Q: What does HSE06 ΔSCF give for a Si atom (bonded to 3 C at 1.83 to 1.88 Å; 3.5 Å from the defect's centre; 0.9 Å into the 4H-SiC from the interface at the Si face (0001) of 4H-SiC) at a C dangling bond (backed by three Si, a C adatom over a second-layer C) with N in place of the C (charge -1; spin moment 1 μB; 0.3 Å into the amorphous SiO2 from the interface at the Si face (0001) of 4H-SiC) in a stack of 4H-SiC with SiO₂ films on its polar faces (remark: atoms' shifts narrowly missed their lab check; one small model of the interface; the mean of any spin-split line; its carriers may lie in a trap of the stack's own; atoms move off their sites; the frozen core made Si's shifts 12% too large in test molecules)?
A: The Si 2p core-level shift relative to the mean binding energy inside defect-free 4H-SiC is -0.89 eV.

Q: What does rev-vdW-DF2 give for the clean m-HfO₂(1̄11) surface with an adsorbed Nb_2 cluster (lowest form found, unreacted with the surface) (remark: the same calculation in r2SCAN+rVV10 missed its lab check; the program warned about an electronic state)?
A: The average binding energy per atom of the supported cluster, free-atom reference (positive = bound) is 4.50 eV.

Task: estimate the dielectric-dependent range-separated hybrid r2SCAN result for C on Se's site beside C on Se's site in the same plane in free-standing monolayer 2H-WSe2 (remark: a charge is only barely stable; such values missed their lab check).
Answer: (+/0) donor level above the valence band 0.06 eV, (+/0) donor level below the conduction band 2.52 eV, (+1/0) transition level referenced to vacuum -5.71 eV, (-/2-) double acceptor level above the valence band 2.50 eV, (-/2-) double acceptor level below the conduction band 0.08 eV and (-1/-2) transition level referenced to vacuum -3.27 eV

Q: What does PBE0-D3(BJ)/SMD//B3LYP-D4 give for the cleavage of the Si–H bond in the SiGe cluster model SiH(GeH₃)(OH)-H by aqueous F⁻ (3 further explicit waters, etchant at 1 mol/L, associative path) (remark: this method missed its lab check; the change with temperature is unreliable; rough, as its top isn't a saddle)?
A: The log10 k (Eyring, per bond, k in s⁻¹, 80 °C, 1 M etchant) is -0.7.

Task: estimate the HSE06 result for the P–Hf complex (P_Si–Hf_Si) in beta-silicon nitride (P6₃/m) (in its lowest form at each charge) (remark: not checked against measurements).
Answer: shift of the defect formation energy on -1.5% hydrostatic volume change, q = -3, Fermi level pinned at the valence band maximum 353 meV, shift of the defect formation energy on +1.5% hydrostatic volume change, q = -3, Fermi level pinned at the valence band maximum -369 meV, strain-induced shift in formation energy under -2% in-plane biaxial strain on (001), q = -3, EF = E_VBM 994 meV, strain-induced shift in formation energy under +2% in-plane biaxial strain on (001), q = -3, EF = E_VBM -1167 meV, strain-induced shift in formation energy for the lowest-energy defect orientation, uniaxial stress along [100], -1% strain, q = -3, EF = E_VBM 66 meV and strain-induced shift in formation energy for the lowest-energy defect orientation, uniaxial stress along [100], +1% strain, q = -3, EF = E_VBM -240 meV

Task: estimate the PBEsol result for an NbOI2-type monolayer of TaOClI (Cl and I on alternate bridges, with the metals paired across Cl) (relaxed from a polar start) (remark: not checked against measurements; it has no polar well).
Answer: valence-band maximum (VBM) vs. vacuum above the slab -5.466 eV and CB edge position vs. top vacuum level -4.655 eV

Task: estimate the HSE06 on r2SCAN geometries result for a Zn atom (bonded to 4 O; 3.59 Å from the defect) at interstitial H (charge -1; as a hydroxyl; nearest metals Zn at 2.4 Å, Ga at 2.4 Å, Ga at 2.6 Å, Ga at 2.8 Å and Zn at 3.1 Å) in a-InGaZnO (In:Ga:Zn = 1:3:6) (remark: such values missed their lab check; a learned potential made the glass; metals trap two of the electrons, and in HSE06 such forms are almost never as stable as charge +1).
Answer: QCC C_Q for Zn-67 -18.5 MHz

Q: What does r2SCAN give for a C-for-Zn substitution (C_Zn) in magnesium zinc oxide MgZnO₂ (Pmc2₁) (an ordered alloy)?
A: The Bader charge on C for defect charge state q = +2 is 1.91 e and the Bader charge on C for defect charge state q = 0 is 1.20 e.

Q: What does PBEsol ΔSCF on r2SCAN geometries give for an N atom (bonded to 6 Ti at 2.07 to 2.15 Å; 3.0 Å from the defect's centre; 2.2 Å into the electrode from the electrode's other outer plane) at O on N's site (4.3 Å into the electrode from the electrode's outer plane) in a stack of TiN(001)/a-ZrO₂/TiN(001) (+5.2 O/nm²) (remark: atoms' shifts narrowly missed their lab check; one small model of the interface)?
A: The defect-induced shift in the N 1s binding energy of the same atom is 0.12 eV, the initial-state term of ΔEB(N 1s) relative to the same atom in the defect-free model is 0.09 eV and the N 1s ΔBE, final-state part (with defect minus without, same atom) is 0.03 eV.

Task: estimate the r2SCAN+rVV10 result for the reaction Si-H* + SiH3(NiPr2) → Si-SiH3* + HNiPr2 (ligand exchange on a hydrogen-ended surface) on 4H-SiC(0001) with one H adatom on each top-layer Si (0.98 nm² cell) (remark: on the hexagonally stacked one of this polytype's two terraces).
Answer: zero-point vibrational energy (ZPVE) correction to the barrier from the adsorbed state 0.08 eV, ΔE_ZPE of the TS, referenced to infinitely separated reactants 0.07 eV, ΔE_ZPE for reactant adsorption before reaction 0.00 eV and ΔZPVE from isolated reactants to isolated products 0.06 eV

Task: estimate the HSE06-D3(BJ)//r2SCAN+rVV10 result for the reaction N-H* + WF6 → N-WF5* + HF (first ligand exchange) on α-cristobalite SiO2(101) with 4.9 NH2 per nm² (1.63 nm² cell) (remark: the surface is metastable, as it has a lower form).
Answer: calculated thin-slab band gap including surface states before the reaction 6.05 eV, vacuum-aligned highest occupied eigenvalue of the initial slab -6.70 eV, position of the initial slab's lowest empty electronic state relative to E_vac -0.64 eV, calculated energy gap of the reacted thin slab including surface states once any gaseous product has left 2.93 eV, top of the slab's occupied states referenced to vacuum after the step once any gaseous product has left -7.15 eV and slab ε_LUMO referenced to the vacuum level (after the step, any evolved gas removed) -4.22 eV

Task: estimate the ωB97M-V/C-PCM//B3LYP-D4 result for the aqueous cleavage of the B-N bond of B(NH₂)₂-NHB(NH₂)₂ (a cluster model of boron nitride) by water, assisted by H₃PO₄ (3 further explicit waters, etchant at 1 mol/L, an alternative to the lowest path found, associative path) (remark: this method missed its lab check).
Answer: Gibbs energy of activation at 25 °C taken as the largest increase from the reactants or any preceding minimum 73.2 kJ/mol

Task: estimate the HSE06 result for a Bi-for-Se substitution (Bi_Se) in alpha-arsenic triselenide (on the 4e site with 2 As neighbours at a mean 2.45 Å) (remark: spin-orbit coupling matters here, and is left out; not checked against measurements).
Answer: (+/0) donor level above the valence band 0.63 eV, (+/0) donor level below the conduction band 1.41 eV, (0/-) acceptor level above the valence band 1.16 eV and (0/-) acceptor level below the conduction band 0.88 eV

Q: What does dielectric-dependent r2SCAN hybrid on r2SCAN geometries give for As-site C in the core of the 30° As-core Shockley partial in BAs (boron arsenide) (F4̄3m) (Burgers vector 1/6⟨112⟩, line along ⟨110⟩, glide plane (111), core structure: glide set, with its core atoms paired along the line, one defect per 13.5 Å of line) (remark: the same calculation in r2SCAN missed its lab check in Si; includes the potential of a charged line, which depends on the cell)?
A: The Eb to the dislocation (q = -1, Eb > 0 attractive) is 0.88 eV.

Q: What does ωB97M-V/SMD//B3LYP-D4 give for Ge–N bond cleavage in GeF₃-NH₂ (a cluster model of an oxidized germanium nitride surface) by HF in aqueous solution (3 further explicit waters, etchant at 1 mol/L, associative path) (remark: this method missed its lab check; the change with temperature is unreliable)?
A: The Gibbs energy of activation at 80 °C taken as the largest increase from the reactants or any preceding minimum is 93.7 kJ/mol and the log10 k (Eyring, per bond, k in s⁻¹, 80 °C, 1 M etchant) is -1.0.

Q: What does HSE06 give for the Sc–La complex (Sc_Zr–La_Zr) in monoclinic zirconia (charge -1, spin 1/2, about C1 symmetry, nucleus: La with 7 O at 2.25 to 2.48 Å, part of the defect, 2.37 Å from the atom with the most spin) (remark: this charge is never the stable one; the isotropic part lacks core polarization)?
A: The ¹³⁹La A-tensor principal component (smallest in magnitude) is 95.7 MHz, the intermediate-magnitude principal value of the HFC tensor A(¹³⁹La) is 96.4 MHz and the lanthanum-139 principal hyperfine constant Azz (largest in magnitude) is 200 MHz.